Computed values

formula, space group, functional, result
ZrSc₃, "Pmmn, #59", DFT (r2SCAN), Zr magnetic moment 0.38 Bohr magnetons
TiRh, P4/mmm, DFT (r2SCAN), ωp 5.29 eV; Fermi-surface rms average of vF 3.71 ×10⁵ m/s; ρ0λ product 7.46 ×10⁻¹⁶ Ω m²; lowest free-carrier plasma energy 4.74 eV; max. plasma freq. 6.26 eV; best-axis ρλ 5.92 ×10⁻¹⁶ Ω m²